Computed values

compound & space group & system & functional & result & lab value \\
\hline
RbHgTlCl6 & P312 & (11-20) surface, 3.4 Å film & HISS & calculated minimum direct band gap 4.727 eV & - \\
TlCsTe(112̄0) slab & P3m1, no. 156 & 14.9-Å-thick slab & TASK & calculated minimum direct band gap 2.340 eV & - \\
Ag₂K₂GeS₄(001) slab & Fddd, no. 70 & 15.5-Å-thick slab & DFT (PBEsol) & calculated minimum direct band gap 1.862 eV & - \\
Sn₂BaTe₃(110) slab & Pmc2₁, no. 26 & 4.1-Å-thick slab & DFT (PBEsol) & calculated minimum direct band gap 1.339 eV & - \\
HfZrSnSe6 & R3 & sheet, 2 layers & optB88-vdW & calculated minimum direct band gap 0.564 eV & - \\
Zn₂Ba₂O₂SeTe(112̄0) slab & P3m1, no. 156 & 8.4-Å-thick slab & hybrid DFT (HSE06) & calculated minimum direct band gap 3.032 eV & - \\
PbLa₂I₂ & P3̄m1, no. 164 & isolated sheet, number of layers: 1 & r2SCAN+D3(BJ) & calculated minimum direct band gap 0.678 eV & - \\
magnesium ditelluride (MgTe₂) & Pnnm, no. 58 & (010) face, 14.1-Å-thick slab & HISS+SOC & calculated minimum direct band gap 1.689 eV & - \\
lead dioxide (PbO₂) & Pnnm, no. 58 & (100) face, 12.5-Å-thick slab & SCAN+rVV10 & calculated minimum direct band gap 0.485 eV & - \\
Ca2ScBiO6 & P21/c & (010) surface, 5.8 Å film & hybrid DFT (HSE06) & calculated minimum direct band gap 3.082 eV & - \\
Sr2Ta2O7 & C2/m & (110) surface, 16.7 Å film & hybrid DFT (HSE06) & calculated minimum direct band gap 5.515 eV & bulk Sr2Ta2O7 (Cmcm): band gap = 4.5 eV \\
SnHf₂Se₆ & P3̄1m, no. 162 & - & HSE06+D3 & calculated minimum direct band gap 1.206 eV & - \\
HfCuNS(112̄0) slab & R3̄m, no. 166 & 5.4-Å-thick slab & HSE12 & calculated minimum direct band gap 2.240 eV & - \\
LaHS₂(110) slab & P2₁/m, no. 11 & 10.1-Å-thick slab & DFT (PBEsol) & calculated minimum direct band gap 2.613 eV & - \\
Al₂Mg₂Se₃Te₂ & P3̄m1, no. 164 & isolated sheet, number of layers: 1 & HISS & calculated minimum direct band gap 3.575 eV; direction-averaged hole mass mh (harmonic mean) 0.517 m₀ & - \\
VCuO₃(010) slab & Cm, no. 8 & 11.0-Å-thick slab & hybrid DFT (HSE06) & calculated minimum direct band gap 0.530 eV & - \\